Calculated properties

[optB86b-vdW on r2SCAN geometries] V2AlC [P63/mmc], Li migration by the interstitial mechanism (remark: not checked against measurements; a structure wasn't relaxed in its final electronic state): migration energy in the (001) plane = 0.67 eV, upper-bound activation energy for migration in three dimensions = 4.02 eV, solution energy at the highest saddle point, relative to bulk Li = 3.25 eV
[r2SCAN meta-GGA] hexagonal rhenium [P63/mmc], vacancy-assisted Ir migration, replacing rhenium, with a rhenium-site vacancy as its partner (remark: not checked against measurements): migration energy for three-dimensional diffusion = 2.45 eV, highest saddle-point energy for solute jumps, relative to the most stable solute–vacancy pair = 2.45 eV, solute–vacancy binding energy (positive = attractive) = 0.04 eV
[optB86b-vdW on r2SCAN geometries] hexagonal AlTa2C [P63/mmc], vacancy-assisted Sc migration, Sc substituting for Al together with an Al vacancy as the initial state, whose lowest-energy solute-vacancy complex places Sc on an Ta site (remark: not checked against measurements; activation energies built on it missed their lab check): migration energy in the (001) plane = 1.08 eV, highest saddle-point energy for solute jumps, relative to the most stable solute–vacancy pair = 1.08 eV
[r2SCAN meta-GGA] cubic platinum dialuminide [Fm-3m], vacancy-assisted In migration, replacing aluminum, with an aluminum-site vacancy as its partner (remark: not checked against measurements; activation energies built on it missed their lab check): migration energy for three-dimensional diffusion = 1.02 eV, highest saddle-point energy for solute jumps, relative to the most stable solute–vacancy pair = 0.76 eV
[RPBE on r2SCAN geometries] cubic zirconium(III) nitride [Fm-3m], vacancy-assisted Sc migration, replacing zirconium, with a zirconium-site vacancy as its partner (remark: not checked against measurements; activation energies built on it missed their lab check): migration energy for three-dimensional diffusion = 4.13 eV, highest saddle-point energy for solute jumps, relative to the most stable solute–vacancy pair = 3.48 eV
[r2SCAN meta-GGA] hexagonal vanadium(III) nitride [P-6m2], vacancy-assisted Zr migration, replacing vanadium, with a vanadium-site vacancy as its partner (remark: not checked against measurements; a structure wasn't relaxed in its final electronic state; activation energies built on it missed their lab check): migration energy in the (001) plane = 2.74 eV, upper-bound activation energy for migration in three dimensions = 3.17 eV, highest saddle-point energy for solute jumps, relative to the most stable solute–vacancy pair = 1.88 eV
[r2SCAN meta-GGA] cubic tantalum(IV) carbide [Fm-3m], vacancy-assisted Bi migration, replacing carbon, with a carbon-site vacancy as its partner (remark: not checked against measurements; activation energies built on it missed their lab check): migration energy for three-dimensional diffusion = 4.00 eV, highest saddle-point energy for solute jumps, relative to the most stable solute–vacancy pair = 3.80 eV
[r2SCAN meta-GGA] cubic calcium difluoride, interstitial Ag (Ag(i)) diffusion, path: the lowest for long-range travel, charge +1 (remark: depends on the cell's size; an unconfirmed saddle; not checked against measurements): E_mig = 2.19 eV, migration volume (positive if pressure raises the barrier) = 11.0 Å^3, rate of change of the diffusion barrier with equibiaxial tensile strain in the (001) plane, lowest value over orientations = -104 meV/%, strain derivative of the migration barrier for biaxial strain in the (001) plane (tensile positive), maximum over orientations = -58 meV/%, minimum strain derivative of the migration barrier over orientations, uniaxial stress along [110] (tensile strain positive) = -109 meV/%, upper limit over orientations of the slope of hopping barrier versus tensile strain, uniaxial loading along [110] = 78 meV/%
[r2SCAN meta-GGA] cubic gold dialuminide [Fm-3m], vacancy-assisted Sb migration, replacing aluminum, with an aluminum-site vacancy as its partner (remark: not checked against measurements; activation energies built on it missed their lab check): migration energy for three-dimensional diffusion = 1.27 eV, highest saddle-point energy for solute jumps, relative to the most stable solute–vacancy pair = 1.27 eV
[HSE06 hybrid DFT] zinc blende indium monophosphide, vacancy-assisted diffusion of substitutional Y on In sites, path: the lowest for long-range travel, charge -3: E_mig = 1.81 eV
[optB86b-vdW on r2SCAN geometries] hexagonal AlTi2N [P63/mmc], vacancy-assisted Re migration, replacing aluminum, with an aluminum-site vacancy as its partner (remark: not checked against measurements; activation energies built on it missed their lab check): migration energy in the (001) plane = 1.03 eV, highest saddle-point energy for solute jumps, relative to the most stable solute–vacancy pair = 1.03 eV
[DFT (PBEsol)] diffusion of the pair of substitutional Sn and a vacancy on Cu sites along the (112)[1-10] symmetric tilt grain boundary in θ-CuAl2 (remark: not checked against measurements; the defect's lowest form includes an antisite, and might come apart; a path might leave an antisite behind; a lower path may exist): diffusion barrier along [1-10] = 2.17 eV, diffusion barrier along [11-1] = 2.17 eV, lowest-direction migration energy relative to bulk = 0.72 eV, migration barrier in the easiest direction minus the bulk's, plus the segregation energy = 0.00 eV
[PBEsol on r2SCAN geometries] orthorhombic titanium monosilicide [Pnma], vacancy-assisted Fe migration, substituting for Ti, with an Ti vacancy partner, cell setting b < c < a (remark: not checked against measurements; activation energies built on it missed their lab check): diffusion barrier along [010] = 3.22 eV, upper-bound activation energy for migration in three dimensions = 3.72 eV, highest saddle-point energy for solute jumps, relative to the most stable solute–vacancy pair = 2.60 eV
[r2SCAN meta-GGA] cubic ruthenium monosilicide [Pm-3m], vacancy-assisted Ag migration, replacing silicon, with a silicon-site vacancy as its partner (remark: not checked against measurements; activation energies built on it missed their lab check): migration energy for three-dimensional diffusion = 2.40 eV, highest saddle-point energy for solute jumps, relative to the most stable solute–vacancy pair = 2.40 eV
[r2SCAN meta-GGA] diffusion of the pair of substitutional Ru and a vacancy on Ni sites in bulk MnP-type NiSi (remark: not checked against measurements): E_mig = 3.01 eV
[optB86b-vdW on r2SCAN geometries] trigonal ditantalum carbide [P-3m1], interstitial Rh (Rh(i)) diffusion (remark: not checked against measurements): migration energy in the (001) plane = 3.39 eV, upper-bound activation energy for migration in three dimensions = 3.71 eV, solution energy at the highest saddle point, relative to bulk Rh = 8.30 eV
[r2SCAN meta-GGA] zinc blende aluminium arsenide [F-43m], vacancy-assisted diffusion of substitutional N on As sites, path: the lowest for long-range travel, charge -1 (remark: not checked against measurements): E_mig = 2.29 eV, migration volume (positive if pressure raises the barrier) = 0.9 Å^3, rate of change of the diffusion barrier with equibiaxial tensile strain in the (001) plane, lowest value over orientations = -202 meV/%, strain derivative of the migration barrier for biaxial strain in the (001) plane (tensile positive), maximum over orientations = 216 meV/%, minimum strain derivative of the migration barrier over orientations, uniaxial stress along [110] (tensile strain positive) = -136 meV/%, upper limit over orientations of the slope of hopping barrier versus tensile strain, uniaxial loading along [110] = 125 meV/%
[r2SCAN meta-GGA] orthorhombic titanium disilicide [Cmcm], interstitial Mn (Mn(i)) diffusion, a < c < b (remark: not checked against measurements): migration energy in the (010) plane = 3.45 eV, upper-bound activation energy for migration in three dimensions = 4.16 eV, solution energy at the highest saddle point, relative to bulk Mn = 4.44 eV
[RPBE] diffusion of the Sc self-interstitial along the Σ3 (112)[1-10] symmetric tilt grain boundary in L12 Al3Sc (remark: not checked against measurements; a path might leave an antisite behind): diffusion barrier along [1-10] = 2.08 eV
[RPBE on r2SCAN geometries] cubic hafnium(IV) carbide [Fm-3m], interstitial Sb (Sb(i)) diffusion (remark: not checked against measurements): migration energy for three-dimensional diffusion = 4.45 eV, solution energy at the highest saddle point, relative to bulk Sb = 13.81 eV, true interstitial energy above the ground-state configuration on a host lattice site = 3.02 eV, migration barrier for purely interstitial diffusion, without occupying a host lattice site = 1.43 eV
[optB86b-vdW on r2SCAN geometries] tetragonal Ta4N5 [I4/m], interstitial Mn (Mn(i)) diffusion (remark: not checked against measurements): migration energy for three-dimensional diffusion = 4.57 eV, solution energy at the highest saddle point, relative to bulk Mn = 6.19 eV
[r2SCAN meta-GGA] orthorhombic molybdenum mononitride [Pnma], vacancy-assisted Pt migration, substituting for Mo, with an Mo vacancy partner, cell setting b < c < a (remark: not checked against measurements; the perfect host can distort, which makes this less sure; a structure wasn't relaxed in its final electronic state; activation energies built on it missed their lab check): diffusion barrier along [010] = 2.88 eV, upper bound on the migration barrier within the (100) plane = 3.26 eV, upper-bound activation energy for migration in three dimensions = 3.36 eV
[RPBE] diffusion of the pair of substitutional Mg and a vacancy on Si sites in bulk fluorite NiSi2 (remark: not checked against measurements): E_mig = 1.20 eV
[DD-r2SCAN] 3C-carborundum, vacancy-assisted diffusion of substitutional Sn on Si sites, path: the lowest for long-range travel, charge +1 (remark: not checked against measurements): E_mig = 7.56 eV, migration volume (positive if pressure raises the barrier) = 13.0 Å^3, rate of change of the diffusion barrier with equibiaxial tensile strain in the (001) plane, lowest value over orientations = -472 meV/%, strain derivative of the migration barrier for biaxial strain in the (001) plane (tensile positive), maximum over orientations = 17 meV/%, minimum strain derivative of the migration barrier over orientations, uniaxial stress along [110] (tensile strain positive) = -262 meV/%, upper limit over orientations of the slope of hopping barrier versus tensile strain, uniaxial loading along [110] = 15 meV/%